Simulation summary

* NbAsP (space group P2/c), 2 + 2 superlattice: r2SCAN meta-GGA volume per atom 17.1 Å³ per atom
* orthorhombic InNi₂Pr (space group Pmma): r2SCAN meta-GGA formation energy per atom -0.47 eV/atom
* tetragonal Pd₂Pt₂SiGe (space group P4mm), superlattice with 1/1 periodicity: GGA-PBEsol volume per atom 15.2 Å³ per atom
* monoclinic VTiB₂ (space group P2₁/m), superlattice with 4/4 periodicity: PET-MAD-S 1.6 (machine-learned potential) formation energy per atom -0.90 eV/atom
* B19 PdTi (space group Pmma): AM05 density of states within about 0.4 eV of the Fermi energy 1.196 states/eV per atom
* tetragonal Bi₂Eu₄O (space group I4/mmm): GGA-PBEsol formation energy per atom -1.56 eV/atom
* CoPb2 (space group I4/mcm): GGA-PBEsol density of states within about 0.4 eV of the Fermi energy 0.907 states/eV per atom, max. Γ phonon freq. (computed cell) 159.9 cm⁻¹
* orthorhombic Y₂La₂GePTe₂ (space group Cmmm), superlattice with 1/1 periodicity: r2SCAN+SOC calculated E_gap 0.00 eV
* tetragonal SnPd₂CaSi (space group I4mm): PBEsol+DMFT long-time d-shell moment in the paramagnet (maximum over sites) 0.014 μ_B, largest equal-time local magnetic moment of any d shell 0.684 μ_B, quasiparticle mass enhancement factor m*/mb 1.010
* Mg5Cd5Y2 (space group Pmmm), 1 + 1 superlattice: vdW-DF-cx density of states within about 0.4 eV of the Fermi energy 0.523 states/eV per atom
* orthorhombic Cu₂GeSe₃: TM (remark: doubtful: it includes the strain energy of another functional's geometry) formation energy per atom -0.15 eV/atom; vs observed: formation enthalpy = -0.3004 eV/atom (298 K, EMF)
* Zr2CuAsP (space group P3m1), 2 + 2 superlattice: PET-MAD-S 1.6 (machine-learned potential) K0 136 GPa
* IrRh2Ga3 (space group P4/mmm): HSE06 hybrid DFT calculated E_gap 0.00 eV
* rhombohedral Pb₄SSeTe₂ (space group R-3m): GGA-PBEsol volume per atom 30.1 Å³ per atom
* NbAs (space group I41md): GGA-PBEsol G_Hill 96.81 GPa, Young's modulus (Voigt–Reuss–Hill average) 245.6 GPa, stiffness matrix element C11 292.3 GPa, stiffness matrix element C12 153.1 GPa, stiffness matrix element C13 120.7 GPa, stiffness matrix element C33 237.0 GPa
* orthorhombic MnLi₂Br₂Cl₂ (space group Pmm2), superlattice with 2/2 periodicity: GGA-PBEsol K0 24 GPa